DFT results

## hexagonal BN, initialized in the P63/mmc phase
rev-vdW-DF2 results
energy difference ΔE with respect to the wurtzite phase: -14.20 meV/atom

## BP [P6_3/mmc]
AM05 results
remark: doubtful: it includes the strain energy of another functional's geometry
energy difference ΔE with respect to the wurtzite phase: 452.8 meV/atom

## AlN [F-43m]
AM05 results
energy difference ΔE with respect to the wurtzite phase: 19.89 meV/atom

## B1 InN
GGA-PBEsol results
energy difference ΔE with respect to the wurtzite phase: 163.7 meV/atom